Computed values

According to r2SCAN+SOC, rhombohedral KRbH2 (space group R-3m) has a spin splitting of the valence band of 0.00 meV, a valence-band spin-splitting coefficient α of 0.00 eV Å, a conduction-band spin splitting of 0.00 meV and a conduction-band spin-splitting constant α of 0.00 eV Å.

At the r2SCAN+SOC level, monoclinic aluminium chloride (AlCl3) (space group C2/m) shows a spin splitting of the valence band of 0.00 meV, a valence-band spin-splitting coefficient α of 0.00 eV Å, a conduction-band spin splitting of 0.00 meV and a conduction-band spin-splitting constant α of 0.00 eV Å.

At the r2SCAN+SOC level, monoclinic YCaF5 (space group C2/c) shows a spin splitting of the valence band of 0.00 meV, a valence-band spin-splitting coefficient α of 0.00 eV Å, a conduction-band spin splitting of 0.00 meV and a conduction-band spin-splitting constant α of 0.00 eV Å.

At the r2SCAN+SOC level, orthorhombic AlLi3As2 (space group Ibam) shows a spin splitting of the valence band of 0.00 meV, a valence-band spin-splitting coefficient α of 0.00 eV Å, a conduction-band spin splitting of 0.00 meV and a conduction-band spin-splitting constant α of 0.00 eV Å.

According to r2SCAN+SOC, trigonal KCdAu3C6N6 (space group P312) has a spin splitting of the valence band of 0.00 meV and a conduction-band spin splitting of 0.00 meV.

According to r2SCAN+SOC, monoclinic FrSbCl4 (space group C2/m) has a spin splitting of the valence band of 0.00 meV, a valence-band spin-splitting coefficient α of 0.00 eV Å, a conduction-band spin splitting of 0.00 meV and a conduction-band spin-splitting constant α of 0.00 eV Å.

According to r2SCAN+SOC, La4As2S9 (space group Pbcn) has a spin splitting of the valence band of 0.00 meV, a valence-band spin-splitting coefficient α of 0.00 eV Å, a conduction-band spin splitting of 0.00 meV and a conduction-band spin-splitting constant α of 0.00 eV Å.

According to r2SCAN+SOC, hexagonal Ba3Sb2P (space group P-62m) has a spin splitting of the valence band of 0.00 meV, a valence-band spin-splitting coefficient α of 0.06 eV Å and a conduction-band spin splitting of 0.00 meV.